## ordered LiZnAs0.75P0.25 in P-43m, no. 215, indium-for-zinc substitution (InZn), 1 out of 8
r2SCAN meta-GGA results
unit cell dimension a: 5.942 angstrom
average nearest-neighbor distance at the 4-coordinate dopant site: 2.673 angstrom
relative change in volume per atom: 4.471 %